r2SCAN+U gives NiVP<sub>2</sub>O<sub>8</sub> in #11 a magnetization M of 0.0 μB/atom.